Simulation summary

Rh (rhodium metal) in Fm3̄m, (111) cleavage with Pt replacing Rh atoms at the fracture plane, Pt areal density 4.0 nm⁻², i.e. 1 per 4 in-plane primitive cells, uncharged cell, interlayer spacing 2.19 Å at the cut by PBEsol on rescaled r2SCAN geometries (remark: not checked against measurements; may be of another magnetic state) -> change in rigid work of separation per Pt atom relative to the pure crystal -0.36 eV, σ_max of the rigid traction–separation curve (estimated at the r²SCAN peak position) 36.6 GPa, relative change in maximum cleavage stress with respect to the pristine crystal, estimated at the separation where the r²SCAN traction peaks -3.4 %